DFT results

Formula, Symmetry, Case, Theory, Mean distance to the nearest neighbour [Å], Distance between the film's outermost nuclei [Å], Shortest distance between two atoms [Å]
AuSrP(100), No. 71, 4.3 Å slab, r²SCAN, 2.566, 2.532, 2.277
NiFe, P4/nmm, "(100) surface, 3.7 Å film", GGA-PBEsol, 2.336, 2.313, 2.269